{"formula": "monoclinic HfO2", "sg": "P21/c", "case": "C on O's site next to W on Hf's site, charge 0, on the O site with 3 Hf at 2.04 to 2.14 Å, atom: W with 1 C at 1.77 Å and 6 O at 2.02 to 2.47 Å, part of the defect", "xc": "PBEsol ΔSCF on r2SCAN geometries", "remark": "such values missed their lab check, which had only other elements", "W 4f core-level binding energy shift relative to substitutional W on the Hf site in charge state +2 [eV]": -2.81}
{"formula": "W(110)/amorphous HfO2/W(110) with an excess of 6.2 O atoms nm⁻²", "case": "W atom (bonded to 2 O at 2.20 to 2.35 Å, 9 W at 2.66 to 3.27 Å and 1 Al at 2.70 Å; bonded to the added Al; in the electrode's outer plane) at Al on W's site (in the electrode's outer plane) in a stack", "xc": "PBEsol ΔSCF on r2SCAN geometries", "remark": "atoms' shifts narrowly missed their lab check; one small model of the interface; the stack has a lower, rebuilt form", "change in the same atom's W 4f binding energy on introducing the defect [eV]": -0.23, "W 4f binding-energy shift excluding final-state screening, vs. the same atom with no defect [eV]": -0.24, "final-state contribution to the W 4f core-level shift relative to the same atom without the defect [eV]": 0.01}